{"formula": "the gas-phase abstraction ReF6 + H → ReF5 + HF", "xc": "transition-state theory with Eckart tunneling on PW6B95-D3(BJ)//ωB97X-D3(BJ)", "remark": "not checked against measurements; strong spin-orbit coupling is left out", "log10 of the rate constant in cm³ molecule⁻¹ s⁻¹ (100 °C, high-pressure limit)": -11.9, "log10 of the rate constant in cm³ molecule⁻¹ s⁻¹ (200 °C, high-pressure limit)": -11.5, "log10 of the rate constant in cm³ molecule⁻¹ s⁻¹ (300 °C, high-pressure limit)": -11.2, "log10 of the rate constant in cm³ molecule⁻¹ s⁻¹ (400 °C, high-pressure limit)": -11.0}
{"formula": "amorphous 5:1:6 indium-gallium-zinc oxide", "case": "O atom (bonded to 2 In and 2 Zn; 3.42 Å from the defect) at an O vacancy holding one H (charge -1; as H on metal; the missing O was bonded to 1 In, 1 Ga and 2 Zn; nearest metals Zn at 1.9 Å, Ga at 1.9 Å, In at 2.2 Å, Zn at 2.3 Å and Zn at 3.4 Å)", "xc": "r2SCAN", "remark": "not checked against measurements; a learned potential made the glass; it may ionize in a larger cell; metals trap two of the electrons, and in HSE06 such forms are almost never as stable as charge +1; without the cell's charged background, about 0.2 eV higher per unit of positive charge; with the core hole its sign may differ", "initial-state O 1s binding-energy shift (relative to its element's mean in the defect-free film) [eV]": 0.06, "initial-state O 1s binding-energy shift (relative to the same atom without the defect) [eV]": 0.11}
{"formula": "dissociation of SiHFClBr into SiHFBr and Cl in the gas phase", "xc": "r²SCAN-D4//ωB97X-D3(BJ)", "remark": "not checked against measurements", "bond dissociation energy at 0 K [eV]": 4.71}
{"formula": "amorphous SiO₂ (OH/Si = 1/6, modeled as Si₃₆O₇₅H₆)", "case": "one CO2 molecule, static, min.-energy site, 1 cell, d(center–nearest atom) = 2.85 Å in pristine glass, min. contact d(O···H) = 1.96 Å", "xc": "r²SCAN+rVV10", "remark": "the glass is a bond-switching model", "Bader charge of the molecule [e]": -0.01, "longest bond length in the molecule [Å]": 1.169, "largest displacement of an atom of the glass [Å]": 0.80, "strain energy of the glass [eV]": 0.06}
{"formula": "wurtzite GaN", "sg": "P63mc", "case": "P on Ga's site, charge +2, atom: N with 1 P at 1.69 Å and 3 Ga at 2.07 to 2.08 Å, 1.7 Å from the defect", "xc": "r2SCAN", "Bader charge of N (ground state) [e]": -1.83, "change in the Bader charge of N (from the perfect crystal) [e]": -0.22}
{"formula": "amorphous gallium zinc oxide with an atomic Ga:Zn ratio of 1:2", "case": "Zn atom (bonded to 4 O; 3.85 Å from the defect) at an O vacancy holding one H (charge -1; as H on metal; the missing O was bonded to 4 Zn; nearest metals Zn at 1.6 Å, Zn at 1.8 Å, Zn at 1.9 Å, Zn at 2.1 Å and Zn at 2.9 Å)", "xc": "HSE06 on r²SCAN geometries", "remark": "such values missed their lab check; a learned potential made the glass; it may ionize in a larger cell; metals trap two of the electrons, and in HSE06 such forms are almost never as stable as charge +1", "quadrupole coupling C_Q of ⁶⁷Zn [MHz]": 31.5}
{"formula": "diamond-cubic Ge", "sg": "Fd-3m", "case": "H on Ge's site", "xc": "DD-RSH-CAM", "remark": "an unsure finite-size correction; spin-orbit coupling matters here, and is left out; may be too deep; this method missed its lab check", "transition level above valence band (0/-1) [eV]": 0.03, "transition level below conduction band (0/-1) [eV]": 0.68}
{"formula": "P-doped Σ9 (221)[11̄0] symmetric tilt grain boundary in fcc Cu", "case": "occupying Cu lattice sites, 2.61 solutes per nm²", "xc": "LAK + Landauer transport", "remark": "the same calculation in r2SCAN missed its lab check on pure metals' clean boundaries; may not be converged", "specific resistance added to the clean boundary's [fΩ m²]": 0.178, "specific resistance [fΩ m²]": 0.433, "mean electron reflection probability [%]": 33.0, "Landauer conductance per area [×10¹⁵ S/m²]": 0.7621}
{"formula": "H/Si(110) at a coverage of one H on every top-layer Si atom", "case": "etch step (*Si)(*SiH)2SiH + HF(g) → (*Si)(*SiH)SiHF + *SiH2 (HF breaking the Si-Si chain bond), 1.25 nm² surface cell", "xc": "RPBE//r²SCAN+rVV10", "remark": "not checked against measurements", "adsorption energy before reaction (negative if bound) [eV]": 0.00, "reaction energy (from the separated reactants to the product) [eV]": 0.31}
{"formula": "isolated neutral Br–Sr atom pair", "case": "ΔE = E_pair − ΣE_atom, lowest electronic state identified", "xc": "scalar-relativistic ωB97M-V", "remark": "not checked against measurements", "interaction energy (0.7 Å apart) [eV]": 663.4, "interaction energy (0.8 Å apart) [eV]": 412.6, "interaction energy (0.9 Å apart) [eV]": 270.7, "interaction energy (1 Å apart) [eV]": 182.5, "interaction energy (1.1 Å apart) [eV]": 124.2, "interaction energy (1.2 Å apart) [eV]": 85.63}
{"formula": "the reaction Ru(tmm)(CO)3* → Ru(tmm)(CO)2* + CO* on Ru(0001) precovered with 1.9 tmm per nm²", "case": "1.59 nm² cell, tmm: trimethylenemethane", "xc": "harmonic transition-state theory on rev-vdW-DF2", "remark": "this method missed its lab check on clean surfaces' barriers; may be too fast, as any rise to the separated fragments isn't counted", "log10 of the forward rate constant in s⁻¹ (200 °C)": 11.4, "log10 of the forward rate constant in s⁻¹ (300 °C)": 11.7, "log10 of the forward rate constant in s⁻¹ (400 °C)": 11.8, "log10 of the reaction probability per collision from the gas (300 °C, if the layer doesn't block it)": 0.0}
{"formula": "gas-phase reaction IrCp(C2Me2)(CO) → IrCp(CO) + butyne", "case": "C2Me2: 2-butyne, butyne: 2-butyne", "xc": "r²SCAN-D4//PBE0-D3(BJ)", "remark": "not checked against measurements; a ground state's spin is unsure", "bond dissociation enthalpy at 298 K [kJ/mol]": 236.9}
{"formula": "a-Si₃N₄ with 4.3 NH₂/nm² and 4.3 NH/nm²", "case": "reaction N-H* + HfCp(NMe2)3 → N-Hf(C5H5)(NMe2)2* + HNMe2 (HfCp(NMe2)3 = (cyclopentadienyl)tris(dimethylamido)hafnium) at a full inhibitor layer of CF3COOH (bound by CF3COOH + NH2* → C2O2F3* + NH3; 3.4 per nm²), at a gas pressure of 10 Pa, in a 1.16 nm² simulation cell", "xc": "transition-state theory on optB88-vdW//r²SCAN+rVV10", "remark": "not checked against measurements; from a constrained structure, not a true saddle; its edge-sharing tetrahedra may be unusually reactive; one patch of a glass that a learned potential made; the slab has a lower form; with estimated vibrations", "log10 of the net rate per site in s⁻¹, ignoring competing reactions (150 °C)": -23.5, "log10 of the net rate per site in s⁻¹, ignoring competing reactions (250 °C)": -19.8, "log10 of the net rate per site in s⁻¹, ignoring competing reactions (350 °C)": -17.3}
{"formula": "the reaction TaF5* + AlCl3* → AlCl3F* + TaF4* on Al-terminated Al3Ta(110)", "xc": "rev-vdW-DF2", "remark": "this method missed its lab check", "activation barrier from the separately adsorbed reactants [eV]": 0.28}
{"formula": "SiF₃(ads) → SiF₂(ads) + F(ads) on the Rh(211) surface", "xc": "r²SCAN+rVV10//rev-vdW-DF2", "remark": "the same calculation in rev-vdW-DF2 missed its lab check; the slab's lower magnetic state isn't used", "activation barrier from the adsorbed reactant [eV]": 0.72}
{"formula": "zinc-blende GaP", "sg": "F4̄3m", "case": "arsenic substitutional on gallium, charge-neutral", "xc": "HSE06", "remark": "from a small supercell, whose images affect the defect strongly; the force constants are rough", "stretching force constant between As and P (the 4 nearest P) [eV/Å²]": 4.2}